According to HSE06 with spin–orbit coupling, CB electrons in SrPtGe3 (space group I4mm) has a Seebeck coefficient α for a doping density of 1e+18/cm³ at 600 K of -6 μV K⁻¹, a Seebeck coefficient α for a doping density of 1e+19/cm³ at 600 K of -6 μV K⁻¹, a Seebeck coefficient α for a doping density of 1e+20/cm³ at 600 K of -6 μV K⁻¹ and a Seebeck coefficient α for a doping density of 1e+21/cm³ at 600 K of -7 μV K⁻¹.
According to r2SCAN with spin–orbit coupling, p-type conduction in KMgPO4·H2O (space group Pmn21) (remark: The holes are so heavy that they may hop rather than move in bands, which the calculation assumes) has a Seebeck coefficient α for a doping density of 1e+18/cm³ at 600 K of 920 μV K⁻¹, a Seebeck coefficient α for a doping density of 1e+19/cm³ at 600 K of 722 μV K⁻¹, a Seebeck coefficient α for a doping density of 1e+20/cm³ at 600 K of 523 μV K⁻¹ and a Seebeck coefficient α for a doping density of 1e+21/cm³ at 600 K of 325 μV K⁻¹.